First-principles data

An O atom (bonded to 2 In and 2 Ga; 3.75 Å from the defect) at an O vacancy holding two H (charge +2; as one H on metal and a hydroxyl; the missing O was bonded to 1 In and 2 Ga; nearest metals Ga at 1.8 Å, Ga at 2.0 Å, In at 2.6 Å, In at 3.3 Å and In at 3.3 Å) in a-In-Ga-O (cation ratio In:Ga = 2:1) was studied in r2SCAN (remark: such values missed their lab check; a learned potential made the glass; includes a lasting rearrangement of the glass), where its ¹⁷O quadrupole coupling constant (C_Q) equals -2.95 MHz and its asymmetry ηQ of the quadrupole coupling tensor equals 0.61.
zinc at the coincidence-lattice interface of rhodium (111) with the nitrogen-terminated (111) face of TiN (one solute atom per 1.00 nm², matched at 16:13 surface cells, rotated by 13.9°, TiN strained by -0.4% and -0.4%) was studied in r2SCAN (remark: not checked against measurements; an idealized interface, with no sites tried inside the TiN), where its minimum segregation energy over all sites, relative to a substitutional site in bulk Rh (negative if bound) equals -0.37 eV.